Cu (Fm-3m), substitutional Si-P pair (both on Cu sites), cell with 108 lattice sites, actual separation 4.40 Å, nominal site separation 4.37 Å, 2 mutual host neighbours; r2SCAN; relaxation volume difference ΔΩ_rel (pair minus sum of isolated defects) -0.1 Å³; max. displacement of a matrix atom 0.03 Å; net Bader charge of silicon 0.11 e; nearest Si–Cu separation 2.51 Å; distance of the silicon atom from its nominal lattice position 0.02 Å; net Bader charge of phosphorus -0.57 e